DFT results

* amorphous SiO2 with 4.1 OH/nm², reaction Ru(tmm)(CO)3 → Ru(tmm)(CO)2* + CO (Ru(tmm)(CO)3 = tricarbonyl(trimethylenemethane)ruthenium) at a full inhibitor layer of trimethoxy(phenyl)silane (bound by SiPh(OMe)3 + H* → SiC8H11O2* + CH4O; 2.1 per nm²), cell footprint 1.45 nm², gas pressure set to 10 Pa: transition-state theory on optB88-vdW//r2SCAN+rVV10 (remark: not checked against measurements; one patch of a glass that a learned potential made; the slab has a lower form; with estimated vibrations) log10 of the net rate per site in s⁻¹, ignoring competing reactions (150 °C) -21.1, log10 of the net rate per site in s⁻¹, ignoring competing reactions (250 °C) -17.4, log10 of the net rate per site in s⁻¹, ignoring competing reactions (350 °C) -14.9